Calculated properties

Compound	System	Functional	Remark	Result
low-density a-InGaZnO4 model with ρ = 4.75 g·cm⁻³	O atom (bonded to 2 In and 1 Ga at 1.85 to 2.30 Å), defect-free, quenched sample 3	r²SCAN	such values missed their lab check; a learned potential made the glass	NQCC C_Q for ¹⁷O 4.82 MHz; asymmetry parameter of the nuclear quadrupole interaction 0.76
hydrogenated amorphous silicon nitride (a-SiN:H, 20 at.% H, Si44N62H26 supercell)	one CO2 molecule, at one cell's lowest site, centred 2.11 Å from the nearest atom of the undisturbed glass, closest contact O to H 2.07 Å, at rest	r2SCAN+rVV10	the glass is a bond-switching model; for the intact gas, which may also react with the glass	7th highest guest harmonic frequency in the frozen-host approximation 150 cm-1; 8th highest guest harmonic frequency in the frozen-host approximation 120 cm-1; 9th highest guest harmonic frequency in the frozen-host approximation 110 cm-1